Simulation summary

According to LAK with a full core hole on r²SCAN geometries, an O atom (neighbours Zn at 1.90 Å (which has 4 O), Zn at 1.97 Å (5 O), In at 2.11 Å (6 O), Zn at 2.26 Å (5 O)) in amorphous InGaZnO4 (defect-free, quenched sample 3, 1 eV broadening, energy scale calibrated to ZnO's measured peak) (remark: not checked against measurements; a learned potential made the glass) has a σ$_{peak}$ (O K-edge absorption, 1st of 2 peaks) of 0.90 Mb and an absolute height of the 2nd of 2 peaks in the oxygen K-edge absorption spectrum of 1.04 Mb.